Simulation summary

crystal; space group; functional; result
SrMg4Sb2Te2; #164; r²SCAN, averaged at 300 K; ⟨m_h*⟩ 0.99 m_0
BaNi2Ge; #166; phonons alone in r²SCAN, at 300 K; r2SCAN electron mean free path at 300 K 5.7 nm
Rb2Ti2O5; #12; HSE06, of the electrons alone, at long wavelengths; "birefringence Δn 0.069; n 1.785"
Cs2PdCl4F; #139; hybrid DFT (HSE06); calculated smallest valence-to-conduction band separation at the same k-point 1.82 eV
Nb2CP MAX phase; -; time-dependent LDA; energy loss at the strongest EEL peak by time-dependent density functional theory 22.4 eV
RuPS; P21/c; DFT (r2SCAN); net spin moment 0.00 μB/atom
TiCu2Be3; P6/mmm; DFT-PBEsol; net spin moment 0.00 μB/atom
Sr2GaGeP; P21/m; r²SCAN+rVV10; low-frequency dielectric constant 21.5
K2CdF4; #139; DFT (r2SCAN); "calculated density 3.49 g cm⁻³; energy relative to the most stable decomposition products 22 meV/atom; atomization energy per atom 3.65 eV per atom"
SrCuTeF; #11; DFT (r2SCAN); "calculated density 5.97 g cm⁻³; energy relative to the most stable decomposition products 4 meV/atom; atomization energy per atom 4.33 eV per atom"
CsSnBrCl2; P21/c; r²SCAN+rVV10; V/N 35.0 Å^3/atom
Pb3TeSe2; #164; hybrid DFT (HSE06); calculated energy gap 0.87 eV
NiPtBe2; #225; DFT-PBEsol; "electron-phonon resistivity at 300 K along the direction of highest conductivity 5.85 micro-ohm cm; ratio of the largest to the smallest principal resistivity 1.00; resistivity due to phonon scattering at 77 K, calculated with Ziman's formula 0.68 micro-ohm cm; phonon-limited (1/ρ)(dρ/dT) at T = 300 K 0.42 % per K; electron mean free time in the Drude model at 300 K 19.2 fs; PBEsol plasma energy 6.60 eV"
MgNiCu4; #65; DFT (r2SCAN); V/N 12.1 Å^3/atom
KIn4Cl5; I-4; r²SCAN+rVV10; enthalpy of formation -1.24 eV per atom
NbAsO4; C2/c; r²SCAN, of the electrons alone, at long wavelengths; "n 2.380; birefringence Δn 0.426"